Calculations on one impact of a neutral 25 eV Kr atom on bare Mo(110) surface (normal incidence, impact parameters 0.87 Å to top-layer Mo and 0.84 Å to Mo at depth 2.1 Å, slab at 0 K, depth measured from the topmost host atom, positive inward) with r²SCAN molecular dynamics (remark: one trajectory, not a mean) yield a distance of the incident particle from the nearest target atom 1.3 fs into the simulation of 4.34 Å, a distance of the incident particle from the nearest target atom 9.8 fs into the simulation of 3.71 Å, a distance of the incident particle from the nearest target atom 18.4 fs into the simulation of 3.08 Å, a distance of the incident particle from the nearest target atom 27 fs into the simulation of 2.46 Å, a distance of the incident particle from the nearest target atom 36.1 fs into the simulation of 1.91 Å and a distance of the incident particle from the nearest target atom 43 fs into the simulation of 1.76 Å.

With r²SCAN molecular dynamics, we obtain for one impact of a neutral 5 eV H atom on dimerized Si$_{0.5}$Ge$_{0.5}$(100) (2×1) with one Cl adsorbed on every dimer atom (along the normal, straight-in line passing 0.53 Å from Cl (z = +2.0 Å) and 1.22 Å from Ge (z = 0), z from the top, slab at 0 K, depth convention positive below the host's highest atom) (remark: one trajectory, not a mean) a distance of the incident particle from the nearest target atom 0.3 fs into the simulation of 2.96 Å, a distance of the incident particle from the nearest target atom 2.3 fs into the simulation of 2.34 Å, a distance of the incident particle from the nearest target atom 4.4 fs into the simulation of 1.73 Å, a distance of the incident particle from the nearest target atom 6.4 fs into the simulation of 1.15 Å, a distance of the incident particle from the nearest target atom 7.5 fs into the simulation of 0.98 Å and a distance of the incident particle from the nearest target atom 9.3 fs into the simulation of 1.26 Å.

With r²SCAN molecular dynamics, we obtain for one impact of a neutral 25 eV Ar atom on bare non-crystalline Al$_{2}$O$_{3}$ (normal incidence, impact parameters 0.83 Å to O (1.5 Å deep) and 1.21 Å to Al (1.9 Å deep), slab at 0 K, depth measured from the topmost host atom, positive inward) (remark: one trajectory, not a mean; a learned potential made the glass) a distance of the incident particle from the nearest target atom 1.2 fs into the simulation of 3.33 Å, a distance of the incident particle from the nearest target atom 7.1 fs into the simulation of 2.71 Å, a distance of the incident particle from the nearest target atom 13.1 fs into the simulation of 2.13 Å, a distance of the incident particle from the nearest target atom 19.7 fs into the simulation of 1.75 Å, a distance of the incident particle from the nearest target atom 21.2 fs into the simulation of 1.74 Å and a distance of the incident particle from the nearest target atom 30.4 fs into the simulation of 1.80 Å.

With r²SCAN molecular dynamics, we obtain for one impact of a neutral 25 eV He atom on bare W(100) surface (target at 0 K, bombarded at normal incidence, line of incidence 1.18 and 1.79 Å from two W atoms in the top surface plane, depth zero at the highest host atom, negative on the vacuum side) (remark: one trajectory, not a mean) a distance of the incident particle from the nearest target atom 0.4 fs into the simulation of 3.48 Å, a distance of the incident particle from the nearest target atom 2.3 fs into the simulation of 2.88 Å, a distance of the incident particle from the nearest target atom 4.1 fs into the simulation of 2.30 Å, a distance of the incident particle from the nearest target atom 6 fs into the simulation of 1.77 Å, a distance of the incident particle from the nearest target atom 8 fs into the simulation of 1.37 Å and a distance of the incident particle from the nearest target atom 10.3 fs into the simulation of 1.36 Å.

With r²SCAN molecular dynamics, we obtain for one impact of a neutral 50 eV Ar atom on Si(111):CH$_{3}$ (1 ML, atop every top Si) (incident along the surface normal, path 1.03 Å from H at 2.3 Å above the top and 1.30 Å from H at 2.3 Å above the top, substrate at 0 K, depths relative to the highest host atom, positive downward) (remark: one trajectory, not a mean) a distance of the incident particle from the nearest target atom 0.8 fs into the simulation of 2.96 Å, a distance of the incident particle from the nearest target atom 5 fs into the simulation of 2.37 Å, a distance of the incident particle from the nearest target atom 9.2 fs into the simulation of 1.86 Å, a distance of the incident particle from the nearest target atom 13.5 fs into the simulation of 1.64 Å, a distance of the incident particle from the nearest target atom 18 fs into the simulation of 1.53 Å and a distance of the incident particle from the nearest target atom 22.7 fs into the simulation of 1.71 Å.

Calculations on one impact of a neutral 15 eV Ar atom on MgO(100) surface without adsorbates (normal incidence, aimed 0.1 Å from the highest atom (O), path passing 0.09 Å from O at the top and 0.10 Å from Mg 2.1 Å below the top, slab at 0 K, depth below the host's highest atom (negative above)) with r²SCAN molecular dynamics (remark: one trajectory, not a mean) yield a distance of the incident particle from the nearest target atom 76.3 fs into the simulation of 2.67 Å, a distance of the incident particle from the nearest target atom 94.1 fs into the simulation of 2.65 Å, a distance of the incident particle from the nearest target atom 109.1 fs into the simulation of 2.87 Å, a distance of the incident particle from the nearest target atom 124.1 fs into the simulation of 3.34 Å and a distance of the incident particle from the nearest target atom 139.1 fs into the simulation of 3.98 Å.

Calculations on one impact of a neutral 25 eV Cl atom on rearranged form of bare β-Si3N4(0001) (incident along the normal, on a line that passes 1.78 Å from N 0.8 Å below the top and 0.46 Å from Si 1.9 Å below the top, slab at 0 K, depths below the host's highest atom, negative above it) with r²SCAN molecular dynamics (remark: one trajectory, not a mean) yield a distance of the incident particle from the nearest target atom 40.2 fs into the simulation of 2.32 Å, a distance of the incident particle from the nearest target atom 57.7 fs into the simulation of 2.59 Å, a distance of the incident particle from the nearest target atom 140.1 fs into the simulation of 2.01 Å, a distance of the incident particle from the nearest target atom 293.2 fs into the simulation of 2.73 Å, a distance of the incident particle from the nearest target atom 461.6 fs into the simulation of 2.57 Å and a distance of the incident particle from the nearest target atom 632.8 fs into the simulation of 2.26 Å.

Calculations on one impact of a neutral 50 eV Ar atom on aminated monoclinic HfO2(001), with 3.8 bridging NH2 and 3.8 bridging OH per nm², after adding 3.8 HF per nm² (θ = 0° from the surface normal, impact parameter b = 0.12 Å (F, height 0.3 Å) and 1.94 Å (Hf, depth 0.8 Å), T$_{slab}$ = 0 K, depth = 0 at the topmost host atom, negative above) with r²SCAN molecular dynamics (remark: one trajectory, not a mean) yield a distance of the incident particle from the nearest target atom 30 fs into the simulation of 2.29 Å, a distance of the incident particle from the nearest target atom 61.1 fs into the simulation of 2.05 Å, a distance of the incident particle from the nearest target atom 97.1 fs into the simulation of 2.61 Å, a distance of the incident particle from the nearest target atom 110.6 fs into the simulation of 2.78 Å, a distance of the incident particle from the nearest target atom 124.1 fs into the simulation of 2.68 Å and a distance of the incident particle from the nearest target atom 151.1 fs into the simulation of 3.22 Å.

With r²SCAN molecular dynamics, we obtain for one impact of a neutral 25 eV Ar atom on low-quartz SiO$_{2}$(0001) with 9.7 geminal silanols per square nanometre, in which 9.7 OH per square nanometre have been exchanged for F (along the normal, straight-in line passing 1.19 Å from F (z = +1.3 Å) and 1.39 Å from Si (z = 0), z from the top, slab at 0 K, depth convention positive below the host's highest atom) (remark: one trajectory, not a mean) a distance of the incident particle from the nearest target atom 34.1 fs into the simulation of 2.31 Å, a distance of the incident particle from the nearest target atom 42.3 fs into the simulation of 1.96 Å, a distance of the incident particle from the nearest target atom 97.7 fs into the simulation of 2.22 Å, a distance of the incident particle from the nearest target atom 161.6 fs into the simulation of 2.34 Å, a distance of the incident particle from the nearest target atom 211.7 fs into the simulation of 3.11 Å and a distance of the incident particle from the nearest target atom 241.1 fs into the simulation of 3.51 Å.